{"compound": "Ba₂TiZrO₆", "space_group": "P4/mmm", "method": "DFT (PBEsol)", "remark": "doubtful: it includes the strain energy of another functional's geometry", "formation energy [eV per atom]": -3.3}
{"compound": "hexagonal perovskite barium vanadium trisulfide", "method": "PW91", "remark": "doubtful: it includes the strain energy of another functional's geometry", "formation energy [eV per atom]": -1.4}
{"compound": "NbMo", "space_group": "Cmmm", "method": "PW91", "formation energy [eV per atom]": -0.1}
{"compound": "LaTe₂ (lanthanum ditelluride)", "space_group": "Pa3̄", "method": "rVV10", "remark": "doubtful: it includes the strain energy of another functional's geometry", "formation energy [eV per atom]": -1.0}
{"compound": "SiPb", "space_group": "P6₃mc", "method": "DFT (PBEsol)", "remark": "doubtful: it includes the strain energy of another functional's geometry", "formation energy [eV per atom]": 0.5}
{"compound": "CoCuIn", "space_group": "P3m1", "method": "DFT (r2SCAN)", "remark": "doubtful: it includes the strain energy of another functional's geometry", "formation energy [eV per atom]": 0.3}
{"compound": "SnGeS₂", "space_group": "P4/mmm", "method": "DFT (PBEsol)", "formation energy [eV per atom]": -0.3}
{"compound": "TaHfN", "space_group": "P31m", "method": "PET-OMAD-S (machine-learned potential)", "formation energy [eV per atom]": -1.3}
{"compound": "Nb₂Se₃Te", "space_group": "P3m1", "method": "r2SCAN+rVV10", "remark": "doubtful: it includes the strain energy of another functional's geometry", "formation energy [eV per atom]": -0.8}
{"compound": "Fe5Cu4Pt", "space_group": "P4/mmm", "method": "optB88-vdW", "remark": "doubtful: it includes the strain energy of another functional's geometry", "formation energy [eV per atom]": 0.1}
{"compound": "TiNb₂MoN₄", "space_group": "P2/m", "method": "PW91", "remark": "doubtful: it includes the strain energy of another functional's geometry", "formation energy [eV per atom]": -1.0}
{"compound": "NiCoSi", "space_group": "F4̄3m", "method": "DFT (LDA)", "formation energy [eV per atom]": -0.2}
{"compound": "InGa₂AlO₆", "space_group": "R3", "method": "DFT (PBEsol)", "formation energy [eV per atom]": -2.2}
{"compound": "Pd3NiSi8", "space_group": "Pmmm", "method": "DFT (r2SCAN)", "remark": "doubtful: it includes the strain energy of another functional's geometry", "formation energy [eV per atom]": -0.2}
{"compound": "NbTiReWS₈", "space_group": "Pmm2", "method": "r2SCAN+rVV10", "remark": "doubtful: it includes the strain energy of another functional's geometry", "formation energy [eV per atom]": -1.0}
{"compound": "ScZn₂S₃F", "space_group": "P6̄m2", "method": "DFT (PBE)", "remark": "doubtful: it includes the strain energy of another functional's geometry", "formation energy [eV per atom]": -1.4}
{"compound": "SnSi₃C₂Ge₂", "space_group": "Pmm2", "method": "DFT (PBE)", "formation energy [eV per atom]": 0.4}
{"compound": "ZrTiGe₂", "space_group": "Pmma", "method": "DFT (PBEsol)", "formation energy [eV per atom]": -0.6}
{"compound": "PbSi4C4Sn", "space_group": "R3m", "method": "rev-vdW-DF2", "formation energy [eV per atom]": -0.1}
{"compound": "SnPbSi₂O₈", "space_group": "Pmmm", "method": "revPBE", "remark": "doubtful: it includes the strain energy of another functional's geometry", "formation energy [eV per atom]": -1.4}
{"compound": "DyCo₃O₆", "space_group": "Cmmm", "method": "PBE+U", "formation energy [eV per atom]": -1.9}
{"compound": "Cs₂Bi₂Cr₂O₇", "space_group": "C2/m", "method": "PBE+U", "formation energy [eV per atom]": -1.8}
{"compound": "Cd₂Hg₂S₃Te", "space_group": "P3m1", "method": "PET-OMat-S (machine-learned potential)", "formation energy [eV per atom]": -0.3}
{"compound": "Zr₂FeSe₂S₂", "space_group": "Cm", "method": "SevenNet-l3i5+D3(BJ) (machine-learned potential)", "formation energy [eV per atom]": -1.2}
{"compound": "Sn₂Cd₂Se₃Te", "space_group": "P4/mmm", "method": "DFT (PBEsol)", "formation energy [eV per atom]": -0.4}
{"compound": "LiTaP3O10H", "space_group": "C2", "method": "DFT (PBEsol)", "formation energy [eV per atom]": -2.0}
{"compound": "ZrWSe4", "space_group": "Pc", "method": "DFT (PBE)", "formation energy [eV per atom]": -0.6}
{"compound": "GeSSe", "space_group": "Pc", "method": "PET-OMat-S+D3(BJ) (machine-learned potential)", "formation energy [eV per atom]": -0.3}
{"compound": "ZrSnS₂Se₂", "space_group": "Pm", "method": "r2SCAN+rVV10", "remark": "doubtful: it includes the strain energy of another functional's geometry", "formation energy [eV per atom]": -1.1}
{"compound": "calcium acetylide-II", "space_group": "C2/c", "method": "DFT (LDA)", "remark": "doubtful: it includes the strain energy of another functional's geometry", "formation energy [eV per atom]": 0.1, "experimental value": "CaC2 (α): formation enthalpy -62.8 kJ/mol (298 K)"}
{"compound": "SnMgO₂", "space_group": "P2₁/m", "method": "PBE+rVV10L", "remark": "doubtful: it includes the strain energy of another functional's geometry", "formation energy [eV per atom]": -1.9}
{"compound": "Ti4Ru5Ni", "space_group": "P4/mmm", "method": "MACE-MPA-0 (machine-learned potential)", "formation energy [eV per atom]": -0.5}